Simulation summary

[PBEsol+DMFT] Zn2SiO4-V [Imma], Ni substituting for Si, 1 in 4: largest paramagnetic-state d-shell local moment at long times = 2.555 Bohr magnetons, highest instantaneous on-site magnetic moment of the d electrons = 2.651 Bohr magnetons
[PBEsol+DMFT] rutile molybdenum dioxide, (101) facet, 5.2 Å film: largest paramagnetic-state d-shell local moment at long times = 0.080 Bohr magnetons, highest instantaneous on-site magnetic moment of the d electrons = 1.597 Bohr magnetons, quasiparticle mass enhancement 1/Z = 1.159
[PBEsol+DMFT] AlCoIrV [F-43m, cubic], (110) facet, 4.2 Å film: largest paramagnetic-state d-shell local moment at long times = 0.377 Bohr magnetons, highest instantaneous on-site magnetic moment of the d electrons = 1.873 Bohr magnetons, quasiparticle mass enhancement 1/Z = 1.353
[PBEsol+DMFT] zinc sulfide (ZnS) [P3m1, trigonal], vanadium-for-Zn substitution (site 3 of 8), 1 in 24: largest paramagnetic-state d-shell local moment at long times = 2.863 Bohr magnetons, highest instantaneous on-site magnetic moment of the d electrons = 2.974 Bohr magnetons
[PBEsol+DMFT] CrBaS₃ [P6₃/mmc, hexagonal], Al(Cr), 1 in 6: largest paramagnetic-state d-shell local moment at long times = 1.878 Bohr magnetons, highest instantaneous on-site magnetic moment of the d electrons = 2.522 Bohr magnetons
[PBEsol+DMFT] FeNi5P [P4/mmm], neutral Ni vacancy (11-fold site), 28-atom cell: largest paramagnetic-state d-shell local moment at long times = 2.749 Bohr magnetons, highest instantaneous on-site magnetic moment of the d electrons = 2.905 Bohr magnetons
[PBEsol+DMFT] Ni₂NdP₂ [I4/mmm, tetragonal], Ca(Nd), 1 in 5: largest paramagnetic-state d-shell local moment at long times = 0.045 Bohr magnetons, highest instantaneous on-site magnetic moment of the d electrons = 0.973 Bohr magnetons
[PBEsol+DMFT] AuPd₆Fe₂ [Fmmm, orthorhombic]: largest paramagnetic-state d-shell local moment at long times = 2.982 Bohr magnetons, highest instantaneous on-site magnetic moment of the d electrons = 3.088 Bohr magnetons
[PBEsol+DMFT] AlGaCo₂Ir₂Ti₂ [P-4m2, tetragonal], Mg(Ti) (site 1 of 2), 1 in 8: largest paramagnetic-state d-shell local moment at long times = 0.669 Bohr magnetons, highest instantaneous on-site magnetic moment of the d electrons = 1.542 Bohr magnetons
[PBEsol+DMFT] GaTi₃CN [P-3m1, trigonal]: largest paramagnetic-state d-shell local moment at long times = 0.135 Bohr magnetons, highest instantaneous on-site magnetic moment of the d electrons = 1.539 Bohr magnetons
[PBEsol+DMFT] AuVHf₂C [P4/mmm, tetragonal]: largest paramagnetic-state d-shell local moment at long times = 1.087 Bohr magnetons, highest instantaneous on-site magnetic moment of the d electrons = 2.044 Bohr magnetons
[PBEsol+DMFT] AlFeCu₂O₄ [P-3m1, trigonal], (10-10) facet, 7.3 Å film: largest paramagnetic-state d-shell local moment at long times = 4.745 Bohr magnetons, highest instantaneous on-site magnetic moment of the d electrons = 4.769 Bohr magnetons
[PBEsol+DMFT] Al₂CoTa [P4/mmm, tetragonal], (110) facet, 8.0 Å film: largest paramagnetic-state d-shell local moment at long times = 0.521 Bohr magnetons, highest instantaneous on-site magnetic moment of the d electrons = 1.423 Bohr magnetons, quasiparticle mass enhancement 1/Z = 1.521
[PBEsol+DMFT] Zr3NbSi4C8 [Pm], B substituting for C (site 1 of 8), 1 in 16: largest paramagnetic-state d-shell local moment at long times = 0.057 Bohr magnetons, highest instantaneous on-site magnetic moment of the d electrons = 1.627 Bohr magnetons
[PBEsol+DMFT] lithium trivanadate (LiV₃O₈) [P2₁/m, monoclinic], neutral v(O) (site 5 of 8), 48-atom cell: largest paramagnetic-state d-shell local moment at long times = 0.421 Bohr magnetons, highest instantaneous on-site magnetic moment of the d electrons = 1.544 Bohr magnetons
[PBEsol+DMFT] Pb2ZrNbO6 [R3m]: largest paramagnetic-state d-shell local moment at long times = 0.372 Bohr magnetons, highest instantaneous on-site magnetic moment of the d electrons = 1.469 Bohr magnetons